Calculations on LaAuGa₆ [P4/mmm] (external pressure of 10 GPa) with PET-OMAD-S (machine-learned potential) (remark: without LO-TO splitting) yield a highest zone-center phonon frequency of 298 cm⁻¹.
Calculations on BeCu2BrCl3 [Cm] (-1.6% biaxial strain in the (010) plane) with r2SCAN (remark: without LO-TO splitting) yield a highest zone-center phonon frequency of 541 cm⁻¹.
Calculations on BaIn₂ [Imma] with SevenNet-l3i5 (machine-learned potential) (remark: without LO-TO splitting) yield a highest zone-center phonon frequency of 103 cm⁻¹.
Calculations on BClBrI [P2₁/m] with r²SCAN+D3(BJ) (remark: without LO-TO splitting) yield a highest zone-center phonon frequency of 879 cm⁻¹.
With SevenNet-l3i5 (machine-learned potential), we obtain for ordered AuGaTe₁.₅Se₀.₅ [C2] (-3.6% (001) biaxial strain) (remark: without LO-TO splitting) a highest zone-center phonon frequency of 198 cm⁻¹.
With HSE06, we obtain for Sc₂Te₂Se [Cc] (+3% shear deformation between [010] and [001]) (remark: without LO-TO splitting) a highest zone-center phonon frequency of 281 cm⁻¹.
With EAM (force field), we obtain for ordered W₀.₆₂₅Mo₀.₃₇₅ [Pm] (remark: without LO-TO splitting) a highest zone-center phonon frequency of 319 cm⁻¹.
With rev-vdW-DF2, we obtain for Pb₄CGe₃ [P4̄m2] (+3% (001) biaxial strain) (remark: doubtful: the result may have an error that comes from the set-up or the analysis; without LO-TO splitting) a highest zone-center phonon frequency of 337 cm⁻¹.
With r2SCAN, we obtain for ScYAlN₃ [P3̄m1] (remark: without LO-TO splitting) a highest zone-center phonon frequency of 700 cm⁻¹.
Calculations on LiCuZn2 [P63/mmc] with PBEsol (remark: without LO-TO splitting) yield a highest zone-center phonon frequency of 396 cm⁻¹.
With r2SCAN, we obtain for AgPS₃ [Immm] (remark: without LO-TO splitting) a highest zone-center phonon frequency of 634 cm⁻¹.
With PET-OMat-S+D3(BJ) (machine-learned potential), we obtain for stannite Cu2ZnSiTe4 [I-42m] (+1.2% biaxial strain in the (100) plane) (remark: without LO-TO splitting) a highest zone-center phonon frequency of 354 cm⁻¹.